Ga4SbBi3 in R3m, +2.25% shear strain between [1-100] and [0001] / DFT (r2SCAN) (remark: doubtful: the differences between the cells may be largely numerical noise or rounding) / shortest bond length from Ga to its first coordination sphere 2.664 Å / longest Ga–neighbour distance in the first coordination sphere 2.751 Å
Ga2SeS in P2/m / DFT-PBEsol / shortest bond length from Ga to its first coordination sphere 2.368 Å / longest Ga–neighbour distance in the first coordination sphere 2.523 Å
beta-Ga2Se3 in Cc / hybrid DFT (HSE06) / shortest bond length from Ga to its first coordination sphere 2.337 Å / longest Ga–neighbour distance in the first coordination sphere 2.472 Å